Simulation summary

[r2SCAN] Gd2Ni7 (R-3m), (0001) surface: adsorption energy of H2O calculated with the r²SCAN functional = -0.86 eV, adsorption energy of NH3 calculated with the r²SCAN functional = -0.92 eV, r2SCAN adsorption energy difference (H2O minus NH3) = 0.063 eV
[r2SCAN] tetragonal NiPt4 (I4/m), (121) facet: adsorption energy of H2O calculated with the r²SCAN functional = -0.69 eV
[r2SCAN] cubic HfRh3 (Pm-3m), (111) facet: adsorption energy of H2O calculated with the r²SCAN functional = -0.89 eV, adsorption energy of NH3 calculated with the r²SCAN functional = -1.17 eV, r2SCAN adsorption energy difference (H2O minus NH3) = 0.28 eV
[r2SCAN] Ca2TiRuO6 (P21/c), (11-3) surface: adsorption energy of H2O calculated with the r²SCAN functional = -1.21 eV, adsorption energy of NH3 calculated with the r²SCAN functional = -1.66 eV, r2SCAN adsorption energy difference (H2O minus NH3) = 0.451 eV
[r2SCAN] U2Ru5In (Pbam), (041) surface: adsorption energy of H2O calculated with the r²SCAN functional = -0.71 eV, adsorption energy of NH3 calculated with the r²SCAN functional = -0.90 eV, r2SCAN adsorption energy difference (H2O minus NH3) = 0.192 eV
[r2SCAN] Co3Ru (Pm-3m), (111) surface: adsorption energy of H2O calculated with the r²SCAN functional = -0.54 eV, adsorption energy of NH3 calculated with the r²SCAN functional = -1.03 eV, r2SCAN adsorption energy difference (H2O minus NH3) = 0.492 eV
[r2SCAN] trigonal Fe2Co3Ga (P-3m1), (10-14) facet: adsorption energy of H2O calculated with the r²SCAN functional = -0.49 eV, adsorption energy of NH3 calculated with the r²SCAN functional = -0.87 eV, r2SCAN adsorption energy difference (H2O minus NH3) = 0.383 eV
[r2SCAN] orthorhombic NdRhZn (Pnma), (210) facet: adsorption energy of H2O calculated with the r²SCAN functional = -0.77 eV, adsorption energy of NH3 calculated with the r²SCAN functional = -0.87 eV, r2SCAN adsorption energy difference (H2O minus NH3) = 0.105 eV
[r2SCAN] orthorhombic BaPbOTe (Pnma), (001) facet: adsorption energy of H2O calculated with the r²SCAN functional = -0.58 eV
[r2SCAN] orthorhombic Ta3W13 (Amm2): adsorption energy of H2O calculated with the r²SCAN functional = -0.90 eV, adsorption energy of NH3 calculated with the r²SCAN functional = -1.27 eV, r2SCAN adsorption energy difference (H2O minus NH3) = 0.366 eV
[r2SCAN] trigonal Fe2Co3Ge (P-3m1), (0001) facet: adsorption energy of H2O calculated with the r²SCAN functional = -0.64 eV, adsorption energy of NH3 calculated with the r²SCAN functional = -0.92 eV, r2SCAN adsorption energy difference (H2O minus NH3) = 0.288 eV
[r2SCAN] Li3CaAg2 (C2/m), (100) surface: adsorption energy of H2O calculated with the r²SCAN functional = -0.80 eV, adsorption energy of NH3 calculated with the r²SCAN functional = -0.75 eV, r2SCAN adsorption energy difference (H2O minus NH3) = -0.048 eV
[r2SCAN] tetragonal Hf4Ru5In (P4/mmm), (001) facet: adsorption energy of H2O calculated with the r²SCAN functional = -0.27 eV, adsorption energy of NH3 calculated with the r²SCAN functional = -0.33 eV, r2SCAN adsorption energy difference (H2O minus NH3) = 0.061 eV
[r2SCAN] A-site-ordered perovskite LaCu3Ru4O12, (100) facet: adsorption energy of H2O calculated with the r²SCAN functional = -1.14 eV, adsorption energy of NH3 calculated with the r²SCAN functional = -1.55 eV, r2SCAN adsorption energy difference (H2O minus NH3) = 0.409 eV
[r2SCAN] Mn4Ni15Ga (P4/mmm), (115) surface: adsorption energy of H2O calculated with the r²SCAN functional = -0.53 eV, adsorption energy of NH3 calculated with the r²SCAN functional = -0.78 eV, r2SCAN adsorption energy difference (H2O minus NH3) = 0.259 eV
[r2SCAN] CaCu5-type YCu5, (10-10) facet: adsorption energy of H2O calculated with the r²SCAN functional = -0.99 eV, adsorption energy of NH3 calculated with the r²SCAN functional = -1.04 eV, r2SCAN adsorption energy difference (H2O minus NH3) = 0.055 eV